DFT results

M06-SX gives tetragonal VRu2Zn (P4/mmm) a density of states N(E) averaged over approximately EF ± 0.2 eV of 0.300 states/eV per atom and a mean carrier speed at the Fermi energy of 6.748 10⁵ m/s.
PET-OMat-S (machine-learned potential) predicts that tetragonal HfAu4 (I4/m) (+1% uniaxial strain along [001], other dimensions held) has a strain energy per atom of 1.012 meV/atom and a σ_uniaxial (tensile > 0) of 1.762 GPa.
PET-OMat-S (machine-learned potential) predicts that orthorhombic Hf2ZrCrN2 (Amm2) has a largest normal-mode wavenumber at the simulation cell's Brillouin-zone center of 562.8 cm⁻¹.
MACE-MPA-0 (machine-learned potential) predicts that monoclinic Li2ZnSiSe2S2 (C2) has an E_f of -0.93 eV per atom.
PBEsol+U gives CdMn2TiO6 (R3) (remark: doubtful) a directional harmonic mean hole mass ⟨1/mh*⟩⁻¹ of 1.312 mₑ.
GGA-PBEsol gives trigonal Li2Nb2Se3S (P3m1) (-3% uniaxial strain along [11-20]) a strain energy per atom of 7.922 meV/atom and a σ_uniaxial (tensile > 0) of -5.095 GPa.
r2SCAN meta-GGA predicts that orthorhombic CdZn3S2Se2 (Amm2) has an E_f of -0.86 eV per atom.
HSE06 hybrid DFT gives rhombohedral MgCd3S4 (R3m) a calculated lowest direct bandgap of 2.451 eV.